Simulation summary

tetragonal YNi$_2$P$_2$ (I4/mmm); PBE; theoretical band gap: 0.0 eV